Simulation summary

PBEsol gives Ba₂SnS₃ [P3̄m1] a lowest optical phonon frequency at Γ (imaginary shown as negative) of 19.03 cm-1, a one-third of the trace of the high-frequency dielectric tensor of 7.102 and a mean long-wavelength refractive index of 2.665.